Simulation summary

We ran HSE06 on the (11-20) surface of BaPdZn2 in R3m (8.8 Å film) (remark: doubtful: it includes the strain energy of another functional's geometry) and found that its surface energy is 0.69 J/m². When the (1 1 0) face of Mo2RuTi2 in I4/mmm (4.4 Å thick layer) is calculated with rMS-RPBEl (remark: doubtful: it includes the strain energy of another functional's geometry), the surface energy is 2.63 J/m². We ran PET-OMAD-S (machine-learned potential) on the (100) surface of Al5P2AsSb2 in Imm2 (6.1 Å film) and found that its surface energy is 0.77 J/m². When the (0 1 0) face of N2NbY in Pnma (6.5 Å thick layer) is calculated with HSE06 (remark: doubtful: it includes the strain energy of another functional's geometry), the surface energy is 2.02 J/m².